DFT results

Compound & Symmetry & System & Theory & Remark & Result \\
\hline
2H-WS2 (P63/mmc) with N on 1.56% of the S sites (5.7×10²⁰ cm⁻³) & - & bulk layered crystal, periodic array of neutral dopants, at the undoped r2SCAN+rVV10 lattice & r2SCAN+rVV10 & not checked against measurements & mean linear lattice strain if the cell were freed -0.184 %; lattice strain along c if the cell were freed -0.423 %; lattice strain perpendicular to c if the cell were freed -0.064 %; linear lattice strain per dopant density -3.20 Å³; calculated change in the band gap from the dopants' lattice strain alone -0.021 eV \\
MgO & Fm-3m & C on O's site, charge +4, C relaxed off the site, like an interstitial beside a vacancy, no free-carrier scattering, 1e20 defects/cm³ & HSE06 (partly with r2SCAN force constants) + T-matrix and Boltzmann transport & the same calculation in r2SCAN missed its lab check on dopants that give free carriers; the defect's scattering is probably a little low & mean phonon-defect scattering rate (2 THz) 13 ns⁻¹; mean phonon-defect scattering rate (3 THz) 57 ns⁻¹; mean phonon-defect scattering rate (4 THz) 210 ns⁻¹; mean phonon-defect scattering rate (6 THz) 250 ns⁻¹; mean phonon-defect scattering rate (8 THz) 320 ns⁻¹; mean phonon-defect scattering rate (12 THz) 340 ns⁻¹ \\
the reaction Ni(CH2CHCH2)(Cp)* → Ni(CH2CHCH)(Cp)* + H* on Ni(111) & - & - & harmonic transition-state theory on RPBE//rev-vdW-DF2 & the barrier may be too low, as DFT didn't follow the whole path & log10 of the backward rate constant in s⁻¹ (300 °C, per site at unit coverages) -0.6; log10 of the reaction probability per collision from the gas (300 °C) -11.8 \\
interstitial O at the asymmetric 22° grain boundary (10 -9 -1 7)/(5 -11 6 7) in hcp Ru & - & site ranked 3 of 136 from the most stable by a learned potential, 0.84 solute atoms per nm² & PBEsol & not checked against measurements; the solute changed the boundary's structure & segregation energy from its most stable site in bulk Ru (negative if bound) -2.52 eV \\
the gas-phase ligand exchange Rh(C2H4)2(acac) + AlH3 → RhH(C2H4)2 + AlH2(acac) & - & acac: acetylacetonate & ωB97X-D3(BJ) & - & Rh-O distance (reacting bond in the first reactant) 2.05 Å; Rh-O Mayer bond order (reacting bond in the first reactant) 0.72; Hirshfeld charge on the Rh in the first reactant 0.36 e; Al-H distance (reacting bond in the second reactant) 1.59 Å; Al-H Mayer bond order (reacting bond in the second reactant) 0.95; Hirshfeld charge on the Al in the second reactant 0.49 e \\
α-AlF3(01-12) (CN = 5 site) & - & reaction AlI* + F* + SiI4(g) → AlI2* + SiFI3(g) at a top Al atom (originally bonded to 5 F), 1.92 nm² slab cell & HSE06-D3(BJ)//r2SCAN+rVV10 & not checked against measurements; a state may be metastable & reaction energy of the ligand's uptake 0.56 eV \\
the reaction CH3CH2OH* → CH3CHOH* + H* on Rh(111) precovered with 6.0 Cl per nm² & - & 1.01 nm² cell & harmonic transition-state theory on r2SCAN+rVV10//rev-vdW-DF2 & the same calculation in rev-vdW-DF2 missed its lab check on clean surfaces' barriers; any barrier to entering the layer is left out; the slab's lower magnetic state isn't used & log10 of the reaction probability per collision from the gas (300 °C, if the layer doesn't block it) -1.8 \\
O-site N in amorphous In-Ga mixed oxide ([In]:[Ga] = 1:1) & - & for EF at the conduction band minimum and ½N2 and ½O2 reservoirs, at the oxygen site formerly bound to gallium at 1.84 and 1.84 Å and indium at 2.18 Å & r2SCAN & a learned potential made the glass; not checked against measurements, and a related check on crystals missed; one site in one model; includes a lasting rearrangement of the glass & formation energy (charge +1) 4.82 eV \\
rutile titanium(IV) oxide & #136 & point defect Al_Ti, in the q = -1 charge state & r2SCAN & such values missed their lab check & initial-state O 1s binding-energy shift from the perfect crystal (mean over 4 atoms 1.9 Å from the defect's centre, the lower in value of 2 sorts there) -0.24 eV; initial-state O 1s binding-energy shift from the perfect crystal (mean over 2 atoms 1.9 Å from the defect's centre, the higher in value of 2 sorts there) -0.14 eV; initial-state O 1s binding-energy shift from the perfect crystal (mean over 4 atoms 3.5 Å from the defect's centre) -0.02 eV; initial-state O 1s binding-energy shift from the perfect crystal (mean over 2 atoms 5.4 Å from the defect's centre) -0.08 eV \\
diffusion of the Al self-interstitial along the Σ9 (221)[1-10] symmetric tilt grain boundary in CsCl-type RuAl & - & - & r2SCAN & not checked against measurements & migration barrier (along [11-4]) 3.66 eV \\
SiC & P63mc & 4H polytype, in compression along [10-10], other stresses relaxed & RPBE & - & true compressive stress (at 0.8% compressive strain) 3.65 GPa; true compressive stress (at 2% compressive strain) 9.24 GPa; true compressive stress (at 4% compressive strain) 18.8 GPa; true compressive stress (at 6% compressive strain) 28.6 GPa; true compressive stress (at 8% compressive strain) 38.5 GPa; true compressive stress (at 10% compressive strain) 47.9 GPa \\
antiparallel HfSe2 homobilayer switching from AbC AcB to AbC BaC stacking by interlayer sliding & - & at 1 GPa vertical pressure, sites listed from the bottom up, capitals for anions & optB86b-vdW & not checked against measurements; sensitive to the choice of valence shells & sliding barrier 19.10 meV per unit cell; sliding barrier per area 1.587 meV/Å²; peak interlayer shear stress 371 MPa \\
Ta(CH3)3Cl2(ads) → Ta(CH3)3Cl(ads) + Cl(ads) on ε-TaN(10-11) (N termination) & - & - & rev-vdW-DF2 & this method missed its lab check; it probably has a faster way to split & activation barrier from the adsorbed reactant 0.24 eV; energy of the transition state relative to the gas-phase reactant -3.22 eV \\
amorphous InGaZnO_x (In/Ga/Zn molar ratio 3/1/2) & - & In atom (bonded to 5 O; 3.91 Å from the defect) at interstitial H (charge +1; as a hydroxyl; nearest metals Zn at 2.5 Å, In at 2.5 Å, Zn at 2.7 Å, In at 2.8 Å and Ga at 3.5 Å) & LAK on r2SCAN geometries & such values missed their lab check, which had only other elements; a learned potential made the glass; includes a lasting rearrangement of the glass & quadrupole coupling C_Q of ¹¹⁵In 161 MHz \\
beta-trisilicon tetranitride & - & V_N-Al_Si complex, energetically preferred configuration in each charge state & HSE06 & the supercell may bias an open shell's anisotropy; not checked against measurements & slope of the formation energy with tensile biaxial strain in the (001) plane (charge -1, Fermi level at the valence band top) -31 meV/%; slope of the formation energy with tensile strain under uniaxial stress along [100] (charge -1, Fermi level at the valence band top, minimum over orientations) -110 meV/%; slope of the formation energy with tensile strain under uniaxial stress along [100] (charge -1, Fermi level at the valence band top, maximum over orientations) 45 meV/% \\
wurtzite AlN with 8.33% Gd on the cation sublattice & - & fully relaxed, one Al44Gd4N48 SQS, lowest unconstrained polarization switching pathway found for 48 f.u. & HSE06 on r2SCAN+rVV10 geometries & 4f levels left out & calculated band gap (at the transition state) 4.50 eV \\
clean amorphous Al2O3 & - & aniline adsorbed, in-plane cell area 1.11 nm² & rev-vdW-DF2//r2SCAN+rVV10 & this method missed its lab check on desorption; one patch of a glass that a learned potential made & molecular adsorption energy (negative if bound) -1.62 eV \\
first intermediate in the aqueous cleavage of the Si-O bond of Si(OH)3-OAl(OH)3⁻ (a cluster model of a silicate of Al) by acid hydrolysis with H3O⁺ & - & 3 further explicit waters, etchant at 1 mol/L, associative path; at this point: adduct & ωB97M-V/SMD//B3LYP-D4 & - & Si-O Wiberg bond order (bond to the leaving group) 0.51; intrinsic atomic orbital charge on the central Si 1.89 e; intrinsic atomic orbital charge on the leaving O -0.88 e \\
vapor-phase SiCl2 insertion into a bond of TiF4 producing Ti(SiCl2F)F3 & - & - & transition-state theory with Eckart tunneling on r2SCAN-D4//ωB97X-D3(BJ) & the same calculation in ωB97M-V missed its lab check on rates; a lower saddle may exist; may be far slower at low pressure & log10 of the rate constant in cm³ molecule⁻¹ s⁻¹ (100 °C, high-pressure limit) -12.8; log10 of the rate constant in cm³ molecule⁻¹ s⁻¹ (200 °C, high-pressure limit) -13.1; log10 of the rate constant in cm³ molecule⁻¹ s⁻¹ (300 °C, high-pressure limit) -13.3; log10 of the rate constant in cm³ molecule⁻¹ s⁻¹ (400 °C, high-pressure limit) -13.3 \\
zinc monoxide & #186 & (0001) intrinsic stacking fault of type I2 with an Cu interstitial, in the q = +1 charge state & PBEsol on r2SCAN geometries & not checked against measurements & segregation energy (on the lowest site in the fault, negative if bound, from the side of the polar fault on which the guest's energy is lower) -0.157 eV \\
hydroxylated monoclinic HfO2(-111) slab carrying 2.3 bridging and 2.3 terminal OH groups per square nanometer & - & band of the O-H stretch of hydrogen-bonded OH bonded to two Hf (one mode per cell) at the reacting site before the step O-H* + SiMe3Cl → O-SiMe3* + HCl, 1.3 nm² per periodic cell & PBEsol & such values missed their lab check in r2SCAN+rVV10 & harmonic wavenumber 2687 cm-1 \\
non-crystalline In-Ga oxide of metal composition In:Ga = 1:2 & - & In atom (bonded to 6 O; 3.96 Å from the defect) at interstitial H (charge -1; as H on metal; nearest metals Ga at 1.8 Å, In at 1.9 Å, In at 2.7 Å, Ga at 2.9 Å and Ga at 3.4 Å) & HSE06 on r2SCAN geometries & such values missed their lab check, which had only other elements; a learned potential made the glass; usually not the lowest form at this charge; the sign means little, as η is near 1 & quadrupole coupling C_Q of ¹¹⁵In 200 MHz \\
amorphous SiO2 with 4.1 OH per nm² & - & reaction OH* + pyrrole → NC4H4* + H2O, 1.45 nm² cell, gas at 10 Pa & transition-state theory on ωB97M-V//r2SCAN+rVV10 & r2SCAN+rVV10 missed its lab check on sticking probabilities; an approximate top, which may be no true saddle; one patch of a glass that a learned potential made; the adsorbed and transition states count from slightly different forms of the surface; the slab has a lower form & log10 of the net rate per site in s⁻¹, ignoring competing reactions (150 °C) -10.7; log10 of the net rate per site in s⁻¹, ignoring competing reactions (250 °C) -8.7; log10 of the net rate per site in s⁻¹, ignoring competing reactions (350 °C) -7.4; log10 of the net rate per site in s⁻¹, ignoring competing reactions (450 °C) -6.4 \\
polar Pca2₁ phase of Hf0.5Zr0.5O2 with 3.12 cat.% Ca and compensating vacancies on 1.56% of O sites & - & (111) film biaxially strained by -1%, one Zr16Hf15CaO63 SQS, P reversal in 32 f.u., lowest path found, path unconstrained & r2SCAN+rVV10 & not checked against measurements & switching barrier 40.9 meV per formula unit \\